First-principles data

PBEsol predicts that Ag2ZnSnSTe3 (space group No. 8) (-2% equibiaxial strain in (001)) has a strain-induced change in total energy of 3.453 meV/atom and a half-trace of the in-plane stress tensor (compression negative) of -0.957 GPa.

PBEsol gives indium gallium zinc oxide (space group No. 160) (+1% equibiaxial strain in (10-10)) a strain-induced change in total energy of 1.542 meV/atom and a half-trace of the in-plane stress tensor (compression negative) of 2.352 GPa.

r2SCAN predicts that MgGeO3 (space group Pbca) (-2.25% biaxial strain in the (001) plane) has a strain-induced change in total energy of 8.343 meV/atom and a half-trace of the in-plane stress tensor (compression negative) of -5.353 GPa.

MACE-MPA-0+D3(BJ) (machine-learned potential) gives β-Ge3N4 (space group P63/m) (+3% biaxial strain in the (11-20) plane, other dimensions held) a strain-induced change in total energy of 28.81 meV/atom and a half-trace of the in-plane stress tensor (compression negative) of 11.29 GPa.

PET-OMat-S (machine-learned potential) gives Pd5Ag2Cu2Sn3 (space group No. 44) (+1.2% [001] uniaxial strain) a strain-induced change in total energy of 0.443 meV/atom and a uniaxial normal stress (compression negative) of 0.716 GPa.

MACE-MPA-0 (machine-learned potential) predicts that CuCo5 (space group No. 65) (+2.25% equibiaxial strain in (100)) has a strain-induced change in total energy of 7.355 meV/atom and a half-trace of the in-plane stress tensor (compression negative) of 4.383 GPa.

PET-OMat-S (machine-learned potential) gives Ba2MgAgAl4 (space group No. 12) (uniaxially strained by +1.6% along [010], zero transverse strain) a strain-induced change in total energy of 1.664 meV/atom and a uniaxial normal stress (compression negative) of 1.141 GPa.

r2SCAN+rVV10 gives Si2CN4 (space group No. 41) (+1% [010] uniaxial strain) a strain-induced change in total energy of 1.616 meV/atom and a uniaxial normal stress (compression negative) of 4.046 GPa.

SevenNet-0 (machine-learned potential) predicts that Hf2Zr6ON (space group No. 225) (-0.5% [110] uniaxial strain) has a strain-induced change in total energy of 0.166 meV/atom and a uniaxial normal stress (compression negative) of -0.571 GPa.

r2SCAN gives α-quartz GeO2 (space group P3121) (+0.75% uniaxial strain along [1-100]) a strain-induced change in total energy of 0.046 meV/atom and a uniaxial normal stress (compression negative) of 0.372 GPa.

rVV10 predicts that Nb2Re2S7Te (space group Pm) (+1.5% uniaxial strain along [010], other dimensions held) has a strain-induced change in total energy of 2.474 meV/atom and a uniaxial normal stress (compression negative) of 2.596 GPa.

SevenNet-l3i5 (machine-learned potential) predicts that Cr2W5 (space group No. 12) (+2.4% biaxial strain in (010), no Poisson relaxation) has a strain-induced change in total energy of 29.57 meV/atom and a half-trace of the in-plane stress tensor (compression negative) of 12.55 GPa.

PET-OMat-S (machine-learned potential) predicts that Sr3Mg2P4 (space group No. 12) (+1% equibiaxial strain in (100)) has a strain-induced change in total energy of 1.627 meV/atom and a half-trace of the in-plane stress tensor (compression negative) of 1.032 GPa.

MACE-MPA-0 (machine-learned potential) gives Zr2N2Te (space group No. 164) (-0.75% [11-20] uniaxial strain) a strain-induced change in total energy of 0.474 meV/atom and a uniaxial normal stress (compression negative) of -1.198 GPa.

SCAN gives KLaSn2O6 (space group No. 123) (-2.4% [100] uniaxial strain) a strain-induced change in total energy of 7.123 meV/atom and a uniaxial normal stress (compression negative) of -7.068 GPa.

HSE12s predicts that A15 Nb3Sn (space group Pm-3n) (-3% biaxial strain in the (110) plane) has a strain-induced change in total energy of 15.48 meV/atom and a half-trace of the in-plane stress tensor (compression negative) of -7.992 GPa.

SevenNet-0+D3(BJ) (machine-learned potential) predicts that LaLu2TaO7 (space group No. 63) (-0.75% equibiaxial strain in (001)) has a strain-induced change in total energy of 1.366 meV/atom and a half-trace of the in-plane stress tensor (compression negative) of -2.216 GPa.

CHGNet 0.3.0 (machine-learned potential) gives Hf2Ti4NiSb (space group No. 6) (+1.6% equibiaxial strain in (100)) a strain-induced change in total energy of 6.016 meV/atom and a half-trace of the in-plane stress tensor (compression negative) of 3.236 GPa.

SevenNet-0 (machine-learned potential) gives NbRu2Ni (space group No. 123) (-3.6% biaxial strain in (100), no Poisson relaxation) a strain-induced change in total energy of 61.47 meV/atom and a half-trace of the in-plane stress tensor (compression negative) of -20.91 GPa.

SevenNet-0 (machine-learned potential) gives LiTlTiF6 (space group No. 149) (+3% equibiaxial strain in (0001)) a strain-induced change in total energy of 4.125 meV/atom and a half-trace of the in-plane stress tensor (compression negative) of 1.261 GPa.

rigid-ion Morse (force field) predicts that Mg3MnO4 (space group No. 47) (+1.6% equibiaxial strain in (010)) has a strain-induced change in total energy of 4.494 meV/atom and a half-trace of the in-plane stress tensor (compression negative) of 4.380 GPa.

vdW-DF2 predicts that In3Ga3PAs5 (space group No. 146) (+0.5% [0001] uniaxial strain) has a strain-induced change in total energy of 0.177 meV/atom and a uniaxial normal stress (compression negative) of 0.438 GPa.

PET-OMAD-S (machine-learned potential) predicts that pyrite-type GeN2 (space group No. 205) (+1% biaxial strain in (001), no Poisson relaxation) has a strain-induced change in total energy of 3.152 meV/atom and a half-trace of the in-plane stress tensor (compression negative) of 5.893 GPa.

PET-OMat-S (machine-learned potential) predicts that SrCaNi8Sn4 (space group No. 97) (+0.8% equibiaxial strain in (110)) has a strain-induced change in total energy of 0.643 meV/atom and a half-trace of the in-plane stress tensor (compression negative) of 0.765 GPa.